DFT results

compound; symmetry; case; functional; remark; result
ordered In0.25Ga0.75Se; P3m1, #156; -; PBE+D3(BJ); without LO-TO splitting; top optical phonon 296 cm⁻¹
PbRuO3; Pm-3m; -; LDA; -; "density of states within about 0.2 eV of the Fermi level 0.710 states/eV per atom; spin polarisation near the Fermi level 1.95 %; largest spin moment on one atom 0.772 μB"
YPtBi; F-43m; +2% uniaxial strain along [111], other dimensions held; PET-MAD-S 1.6+D3(BJ) (machine-learned potential); -; "energy relative to the unstrained cell 4.467 meV/atom; uniaxial stress, positive in tension 2.821 GPa"
chromium cobalt chloride (CrCoCl4); Cmmm, #65; P = 2 GPa; PBEsol; -; "density of states within about 0.2 eV of the Fermi level 0.583 states/eV per atom; spin polarisation near the Fermi level 100 %; largest spin moment on one atom 3.034 μB"
ScSbSeSTe; -; 2D sheet, under an in-plane biaxial strain of +1%; LDA; doubtful; ionization potential 6.35 eV
AgAuBr2; P3m1; -; LDA; doubtful: it includes the strain energy of another functional's geometry; energy of formation -0.22 eV per atom
FePt2Ni; Cmmm; +2% biaxial strain in the (001) plane; PBE; -; net moment 0.00 μB per atom
NbWReS6; -; sheet, +2.4% biaxial strain in its plane; PBE; -; "hole mass (harmonic mean over directions) 2.820 m_e; energy relative to the unstrained cell 16.13 meV/atom; mean in-plane stress, positive in tension 3.583 N/m"